First-principles data

| crystal | symmetry | case | functional | remark | magnetic moment [μB/atom] |
|---|---|---|---|---|---|
| Pb2MnZnO2SeS | P3m1 | - | vdW-DF-cx | - | 0.6 |
| tetragonal CuMn2Ge | P4/mmm, No. 123 | parallel spins | DFT (PBEsol) | - | 1.3 |
| tetragonal Pd3Ni | P4/nmm, No. 129 | - | WC | - | 0.3 |
| AlB2-type PuB2 | - | +1% uniaxial strain parallel to [0001] | v2-sregTM | not the ground state | 1.3 |
| orthorhombic Ag6Ti2HfMg3 | Cmmm, No. 65 | +2% uniaxial strain parallel to [100] | DFT-LDA | - | 0.1 |
| hexagonal FeSi2 | P6/mmm, No. 191 | - | DFT-LDA | - | 0.8 |
| CoPt2Cu3 | Pmmm | +0.5% biaxial strain in the (001) plane | PBEsol+SOC | - | 0.4 |
| rhombohedral Cr4SrSe8 | R-3m, No. 166 | magnetic moments reversed on every other (10-10) plane | HSE06 hybrid DFT | - | 0.0 |